First-principles data

According to HISS, a Si vacancy with added 3 H near the interface of SiO2 on Si(001) (model 3) (3.4 Å into the Si from interface 1) (remark: one site in one model; shallow levels aren't counted) has a charge state of lowest formation energy with EF at the silicon valence band edge of 1 e and a most stable charge state for a Fermi level at the Si conduction-band edge of -1 e.
At the HSE06 level, a •Si≡Si2O dangling-bond center close to the interface in HfO2/nitrided SiO2/Si(001) (0.4 Å into the Si from interface 4, the lower (001) face of Si against SiO2) (remark: one site in one model; shallow levels aren't counted) shows a charge state of lowest formation energy with EF at the silicon valence band edge of 1 e and a most stable charge state for a Fermi level at the Si conduction-band edge of -1 e.
At the r2SCAN level, N vacancy close to the Si(111)/Si3N4 interface (1.2 Å into the amorphous Si3N4 from interface 2, at a site bonded to 3 Si) (remark: one site in one model; shallow levels aren't counted) shows a charge state of lowest formation energy with EF at the silicon valence band edge of 1 e and a most stable charge state for a Fermi level at the Si conduction-band edge of -1 e.